According to r²SCAN+rVV10, one Kr atom in Ga₂O₃ (amorphous) (at one cell's bottleneck, in a ring of 6 Ga and 6 O atoms, centred 1.23 Å from the nearest atom of the undisturbed glass, closest contact Kr to O 2.53 Å, at the transition state) (remark: a learned potential made the glass; bonds of the glass change; a lower path may be missing) has a Bader atomic charge Q(Kr) of 0.02 e, a maximum atomic displacement of the glass of 1.54 Å, a ΔE_strain of the amorphous host of 4.28 eV and a host distortion energy retained after the gas is removed of 0.04 eV.